Simulation summary

With r2SCAN meta-GGA, we obtain for a neutral Ag vacancy in AgCu2 (I4/mmm) (27-atom cell) a density of states within about 0.4 eV of the Fermi energy of 0.286 states/eV per atom.
Calculations on the (1 0 1) facet of Ta4NiP (P4/mcc) (film thickness 5.7 Å) with r2SCAN+rVV10 yield a surface energy σ of 2.98 J/m^2.
Calculations on Li at the Ge position (3-fold site) in a sheet of ordered GeSe0.5Te0.5 (doped with 25% lithium) with SG4 (remark: doubtful) yield an E_vac − EF of 4.25 eV.
Calculations on the (10-10) surface of Cr2Al (P-3m1) (3.5 Å film) with r2SCAN meta-GGA yield a height difference between the highest and lowest nuclei in the film of 1.853 Å.
With AM05, we obtain for the neutral Cu interstitial in Ge5Si (C2) (48-site supercell) a calculated largest spacing between adjacent energy levels near the Fermi level of 0.549 eV and a calculated HOMO-LUMO energy gap ΔEHL of 0.000 eV.
With r2SCAN meta-GGA, we obtain for Re at the W position (next to 8 W) in ordered W0.75Mo0.25 (Fm-3m) (1 out of 24) an a of 6.324 Å, a mean dopant-site bond length (CN = 8) of 2.733 Å and a relative change in volume per atom of -0.258 %.
Calculations on Cd8O2Se5S (P1) with HSE06 hybrid DFT yield a mixing enthalpy with respect to Pmn21 Cd4OS3 and Pmn21 Cd4OSe3 of 0.351 meV/atom.
With r2SCAN meta-GGA, we obtain for the (1 0 0) facet of Y2AuSi2 (P4/mbm) (film thickness 10.2 Å) a surface energy σ of 1.34 J/m^2.
Calculations on the (0 1 0) facet of Sc6Au5Ga (Cmmm) (film thickness 7.1 Å) with r2SCAN meta-GGA (remark: doubtful) yield a density of states within about 0.2 eV of the Fermi energy of 0.780 states/eV per atom.
With BEEF-vdW, we obtain for Ta at the Nb position in Hf2Nb2VC5 (R-3m) (1 out of 8) (remark: doubtful: it includes the strain energy of another functional's geometry) a substitutional energy of -0.24 eV.
Calculations on the (0 0 1) facet of TaNiB (Cmcm) (film thickness 9.1 Å) with WC (remark: doubtful) yield a density of states within about 0.2 eV of the Fermi energy of 0.642 states/eV per atom.
Calculations on ordered Ti2In0.5Ga0.5 (C2/m) with GGA-PBEsol yield a lowest ω_opt(Γ) (< 0 if imaginary) of 98.90 cm^-1.
Calculations on Ga substituting for Hg in Ag2HgSnSSe3 (Cm) (1 in 4) with HSE06 hybrid DFT yield a calculated largest spacing between adjacent energy levels near the Fermi level of 0.266 eV and a calculated HOMO-LUMO energy gap ΔEHL of 0.000 eV.
With r2SCAN meta-GGA, we obtain for Hf2BTe (R-3m) an a of 3.626 Å and a cell parameter along the c axis of 19.93 Å.
Calculations on Ni at the Co position (16-fold site) in ZrCo5 (F-43m) (1 out of 20) with r2SCAN meta-GGA yield a substitutional energy of -0.06 eV.
Calculations on a neutral Al-on-As antisite (next to 1 Al and 3 Ga) in Ga5Al2As3Sb4 (Imm2) (28-atom cell, from the pure elements) with r2SCAN meta-GGA (remark: doubtful) yield a defect formation energy of 2.57 eV.
Calculations on Mn2HfZr2S8 (C2/m) with HSE06 hybrid DFT yield a mass density of 4.249 g cm⁻³, a mean NN distance of 2.499 Å, a cell length b of 7.338 Å, a cell parameter along the c axis of 6.432 Å, a conventional unit cell angle β of 96.26 ° and a mean separation ⟨d⟩ between zirconium and its 6 closest neighbors of 2.559 Å.
Calculations on ordered Sc2Al0.5In0.5Si2 (P4/m) with SCAN+rVV10 yield a density of states within about 0.4 eV of the Fermi energy of 0.358 states/eV per atom.
With r2SCAN+D3(BJ), we obtain for Mo at the Y position (12-fold site) in YSi3 (I4/mmm) (1 out of 8) a density of states within about 0.4 eV of the Fermi energy of 0.402 states/eV per atom.
With HSE06 hybrid DFT, we obtain for a neutral Cu antisite on the Ir site (next to 4 Cu and 8 Ir) in Ir3Cu (C2/m) (36-atom host supercell, Ir-rich regime) (remark: doubtful: it includes the strain energy of another functional's geometry) a defect formation energy of 0.16 eV.
Calculations on the (0 0 1) facet of WPt2 (Cmcm) (film thickness 4.5 Å) with EAM (force field) yield a surface energy σ of 2.03 J/m^2.
Calculations on Sn2GeSSe5 (Cm) with r2SCAN+D3(BJ) yield a volume of 24.7 Å³ per atom.
Calculations on Sc substituting for V in TaWV2Se8 (Imm2) (1 in 4) with rVV10 yield a density of states within about 0.4 eV of the Fermi energy of 0.585 states/eV per atom, a spin polarisation near the Fermi level of 19.91 %, a M_tot per cell of 2.417 Bohr magnetons and a maximum local spin moment of 0.819 Bohr magnetons.
With GGA-PBEsol, we obtain for the (1 1 0) facet of MgSiO3 post-perovskite (Cmcm) (film thickness 7.7 Å) a VBM depth below vacuum of 6.04 eV.
With vdW-DF2, we obtain for Na2AlScTeSe3 (C2/m) a harmonic mean of the directional hole effective masses of 0.336 mₑ.
With HSE06+D3(BJ), we obtain for a 2D form of ScTaO4 (P2/m) (2 monolayers) a calculated electronic band gap of 5.12 eV.
Calculations on H at the O position (site 1 of 2) in SiO2 (P6322) (1 out of 24) with GGA-PBEsol yield a M_tot per cell of 1.002 Bohr magnetons and a maximum local spin moment of 0.190 Bohr magnetons.
With r2SCAN+D3(BJ), we obtain for As at the N position (site 1 of 3) in N5S5Cl (C2/c) (1 out of 20) an a of 8.082 Å, a cell length b of 14.25 Å, a cell parameter along the c axis of 7.155 Å, a mean dopant-site bond length (CN = 2) of 2.188 Å and a relative change in volume per atom of 1.922 %.
With r2SCAN+SOC, we obtain for the (10-10) facet of Li3YAs2 (P-3m1) (film thickness 10.9 Å) a VBM depth below vacuum of 4.00 eV.
Calculations on Mn at the W position in V6WGe (Pm-3) (1 out of 4) with HSE06 hybrid DFT yield a density of states within about 0.4 eV of the Fermi energy of 0.586 states/eV per atom.
With HISS, we obtain for Co at the Fe position (site 1 of 2) in FeNi2 (P-62m) (1 out of 9) (remark: doubtful: the cell isn't fully relaxed) a density of states within about 0.4 eV of the Fermi energy of 0.257 states/eV per atom, a spin polarisation near the Fermi level of -17.58 %, a M_tot per cell of 44.7 Bohr magnetons and a maximum local spin moment of 3.376 Bohr magnetons.
With HSE06 hybrid DFT, we obtain for the (1 0 0) facet of ordered Mg0.4Cd0.6S (Imm2) (film thickness 8.1 Å) a VBM depth below vacuum of 6.85 eV.